Computed values

- Al4GaIrY (P4/mmm, no. 123): r²SCAN field gradient Vzz (Ir) 7.25 ×10²¹ V/m², field gradient's asymmetry (Ir) 0.00, quadrupole coupling size (Ir) 143 MHz, highest NQR line (Ir) 71.5 MHz
- NiPt2Sn4 (R-3m, no. 166): r²SCAN field gradient Vzz (Pt) -9.47 ×10²¹ V/m², field gradient's asymmetry (Pt) 0.00
- AuGaPd3 (P-1, no. 2): r²SCAN field gradient Vzz (Au) 7.22 ×10²¹ V/m², field gradient's asymmetry (Au) 0.97, quadrupole coupling size (Au) 95.5 MHz, highest NQR line (Au) 54.7 MHz
- Y3Ni2PtIn3 (P-62m): r²SCAN field gradient Vzz (Pt) 11.5 ×10²¹ V/m², field gradient's asymmetry (Pt) 0.00